Calculated properties

SrMgPd₂ [R3̄m] was studied in PBEsol, where its volume per atom equals 22.6 Å3/atom.
Within r2SCAN, Pb4ZnS2Te3 [R3m] is found to have a volume per atom of 37.5 Å3/atom.
Within PBEsol, ordered AlSi₀.₂₅Ge₀.₇₅P [Cm] (+1% biaxial strain in the (001) plane) is found to have a volume per atom of 21.4 Å3/atom.
Within HISS, AgTeF₆ [Fm3̄m] (+2.4% biaxial strain in the (111) plane) is found to have a volume per atom of 20.9 Å3/atom.